Simulation summary

hydroxylated anatase TiO2(001), with 4.7 terminal OH per nm², Ga atom (bonded to 3 C, and to O of the surface) of intact adsorbed GaMe3, coverage 0.78 per nm² by PBEsol ΔSCF on r2SCAN+rVV10 geometries (remark: its lab check passed, but had no case like this; the real surface's full reconstruction is left out; its calibration, in a metal, may not carry over) → BE(Ga 2p3/2) relative to E_vac of the surface prior to adsorption (single-line experimental calibration) 1121.42 eV
transition-state structure for N diffusing into IrAl(110) (Al/Ir termination), 3 N adatoms per cell (5.9 per nm²), the least tightly bound one between its lowest-energy adsorbed and absorbed (up to 2.15 Å deep) states, the rest staying on the surface by rev-vdW-DF2 (remark: the layer reconstructs the surface, and other reconstructions may be lower; the saddle leads to a state with another adatom moved) → N local-mode frequency, lower of two normal to the migration path, host frozen 410 1/cm, vibrational wavenumber of N in the frozen host (upper of two modes normal to the path) 761 1/cm
amorphous Ga-Zn oxide (Ga:Zn = 2:1), Ga atom (bonded to 4 O; 3.17 Å from the defect) at interstitial H (charge -1; as a hydroxyl; nearest metals Ga at 2.5 Å, Zn at 2.5 Å, Zn at 2.5 Å, Ga at 3.0 Å and Ga at 3.0 Å) by DFT-r2SCAN (remark: such values missed their lab check; a learned potential made the glass; metals trap two of the electrons; includes a lasting rearrangement of the glass) → ⁷¹Ga quadrupole coupling constant (C_Q) 33.0 MHz, ηQ 0.34
gaseous Ti(OMe)3(OSiMe3), name: trimethoxo(trimethylsiloxo)titanium by B2GP-PLYP-D3(BJ)//ωB97X-D3(BJ) (remark: not checked against measurements) → vertical ionisation energy (VIE) 9.55 eV, adiabatic ionisation energy 8.62 eV, adiabatic electron affinity 0.32 eV, E(neutral) − E(anion) at the anion's equilibrium geometry 1.18 eV
non-crystalline SiO2 with free OH at an areal density of 1.4 nm⁻², etch step (*O)3Si(OH) + HF(g) + NH3(g) → (*O)2SiF(OH) + *OH + NH3(g) (HF breaking the Si-O back bond, with NH3 as the proton's relay), Si site with initial Si-O bond lengths of 1.62, 1.64, 1.64 and 1.66 Å, cleavage of the 1.66 Å bond, 1.45 nm² surface cell by r2SCAN+rVV10 (remark: one patch of a glass that a learned potential made; one site of one small amorphous model; the surface is metastable, as it has a lower form) → zero-point vibrational energy (ZPVE) correction to the coadsorption energy of the two unreacted molecules 0.25 eV, zero-point vibrational energy (ZPVE) correction to the reaction energy, with reactants and products at infinite separation 0.13 eV
rutile SnO2, iridium atom occupying a tin lattice site (IrSn), M_tot = 1 μ_B at q = +2, M_tot = 2 μ_B at q = +1 by HSE06 + one-dimensional multiphonon theory (remark: depends on where the coupling is taken; such values missed their lab check badly, and real capture can be far faster) → hole trapping cross-section at 300 K, direct multiphonon mechanism, trap charge +1 before capture 1.3e-20 cm², hole trapping cross-section at 150 K, direct multiphonon mechanism, trap charge +1 before capture 1e-21 cm², hole trapping cross-section at 450 K, direct multiphonon mechanism, trap charge +1 before capture 4.5e-20 cm², direct multiphonon hole capture coefficient at 300 K for the defect in charge state +1 1.3e-13 cm³/s, activation energy of the hole capture cross section near 300 K for charge state +1 0.09 eV
elementary step Pt(CH3)(CO)2* + * → Pt(CH3)(CO)* + CO* on Pt(111) by harmonic transition-state theory on r2SCAN+rVV10//rev-vdW-DF2 (remark: the same calculation in rev-vdW-DF2 missed its lab check on barriers) → log10 of the reverse rate constant in s⁻¹ at 300 °C, per site at unit coverages 8.4
β-Si3N4(0001) with NH2 and NH coverages of 6.0 and 6.0 nm⁻², etch step (*N)2(*NH)ZrF + HF(g) → (*N)2ZrF2···*NH2 (HF adding across the Zr-N back bond (to *NH); Zr in place of the reacting Si atom; the site also has a dative bond to *NH), 1.50 nm² surface cell by RPBE//r2SCAN+rVV10 (remark: r2SCAN+rVV10 missed its lab check on barriers) → forward barrier from the adsorbed state 0.70 eV, E(TS) − E(separated reactants) 0.28 eV, ΔE‡_rev 1.33 eV, overall energy barrier (largest rise from any state to a later one) 0.70 eV
the gas-phase ligand exchange VOCl3 + Al(C2H5)3 → VO(C2H5)Cl2 + Al(C2H5)2Cl by ωB97X-D3(BJ) → relative entropy ΔS of the singlet TS in step 1 of 2 at 298 K and 1 bar (separated reactants as zero) -193.6 J/(mol K), ΔZPE‡ relative to separated reactants (singlet path, step 1 of 2) 5.6 kJ/mol
shorted capacitor of tetragonal (P42/nmc) ZrO2 (100) between O-ended IrO2(100) electrodes, 8 cation planes thick, clamped to the polar phase's lattice, pseudocubic indices, fourfold axis in the plane along the polar phase's long axis, rutile IrO2 strained to fit the film, single domain by RPBE on r2SCAN+rVV10 geometries (remark: the same calculation in HSE06 missed its lab check) → n-type Schottky barrier height ΦBn (mean of the two interfaces) 2.10 eV, two-interface average hole barrier Φh 1.94 eV
amorphous In-Zn mixed oxide with a molar In-to-Zn ratio of 2:1, Zn atom (bonded to 4 O; 3.09 Å from the defect) at an O vacancy holding one H (charge +1; as H on metal; the missing O was bonded to 3 In; nearest metals In at 2.1 Å, In at 2.2 Å, In at 2.5 Å, Zn at 3.1 Å and Zn at 3.1 Å) by DFT-r2SCAN (remark: not checked against measurements; a learned potential made the glass; without the cell's charged background, about 0.2 eV higher per unit of positive charge; with the core hole its sign may differ) → initial-state Zn 1s core-level binding energy shift relative to the Zn average in the defect-free film 0.12 eV, initial-state Zn 1s core-level binding energy shift relative to the same atom in the defect-free structure 0.02 eV
fluorinated hexagonal (wurtzite) ZnO(10-10) with a surface F density of 11.9 nm⁻², surface Zn atom (bonded to 2 O and F, and to Cl of the adsorbate; 1.2 Å below the adsorbate-free surface's top heavy atom) beside reacted SiH2Cl2 (split into ClFH2Si (with F from the slab, with no bond to the surface) and Cl (on Zn)), adsorbed at an areal density of 0.75/nm² by r2SCAN ΔSCF on r2SCAN+rVV10 geometries (remark: its lab check passed, but had no case like this; the surface is metastable, as it has a lower form; its calibration, in a metal, may not carry over; other products may be lower) → BE(Zn 2p3/2) relative to E_vac of the surface prior to adsorption (single-line experimental calibration) 1028.25 eV
bare InAs(110), surface In atom (bonded to H and 3 As; 0.1 Å below the adsorbate-free surface's top heavy atom) beside the adsorbed product of the step H2 → H* + H* (H2 dissociates at a bond to H), coverage 0.64 per nm² by HSE06 ΔSCF on r2SCAN+rVV10 geometries (remark: its lab check passed, but had no case like this; the product may have lower forms) → ΔBE(In 3d5/2) vs. the substrate peak -0.17 eV
bimolecular gas-phase exchange TiI4 + GeH4 → TiHI3 + GeH3I by transition-state theory with Eckart tunneling on PBE0-D3(BJ)//ωB97X-D3(BJ) (remark: not checked against measurements) → log10 of the high-pressure-limit rate constant (cm³ molecule⁻¹ s⁻¹) at 100 °C -28.5, log10 of the high-pressure-limit rate constant (cm³ molecule⁻¹ s⁻¹) at 200 °C -25.1, log10 of the high-pressure-limit rate constant (cm³ molecule⁻¹ s⁻¹) at 300 °C -22.9, log10 of the high-pressure-limit rate constant (cm³ molecule⁻¹ s⁻¹) at 400 °C -21.3
inverse spinel zinc orthostannate [P4_122], erbium-on-tin substitution by DFT-HSE06 → d_min(Er–O), q = +1 2.15 Å, magnitude of the Er displacement from its lattice site for defect charge +1 0.27 Å, d_min(Er–O), q = -1 2.16 Å, magnitude of the Er displacement from its lattice site for defect charge -1 0.11 Å
an extra Co atom in amorphous Si4O5N2, charge +3, mean over cells' lowest sites by DFT-r2SCAN (remark: a learned potential made the glass; charge or spin leaves the guest in some cells) → Co Bader charge 1.23 e, net spin moment 3 μ_B